Computed values

Compound, Symmetry, Case, Functional, Result
MgZrPd, "P31m, no. 157", "hafnium-for-zirconium substitution, substitution level 1/9", r2SCAN meta-GGA, N(E) within ~0.4 eV of EF 0.789 states/eV per atom
BaSrF2, R-3m, "(11-20) surface, 4.4 Å film", PET-MAD-S 1.6 (machine-learned potential), surface energy per unit area 0.39 J/m^2